AM05 predicts that monoclinic InO3Sc (C2/m) has a calculated minimum vertical band gap of 2.981 eV.
In the lab, BiFeO3 (perovskite, R3c) at ambient pressure shows an ordered moment of 3.7 μB (for Fe, neutron diffraction). HSE06 predicts that α-bismuth ferrite (at 6 GPa) has a calculated minimum vertical band gap of 3.349 eV and a largest atomic spin magnetic moment of 4.116 μ_B.
HSE06 gives cubic ordered NaBr0.75Cl0.25 (Pm-3m) (at 0.5 GPa) a calculated minimum vertical band gap of 5.580 eV.
PBE0 predicts that monoclinic GeSi2 (C2/m) (+2.4% uniaxial strain along [100]) has a calculated minimum vertical band gap of 2.232 eV.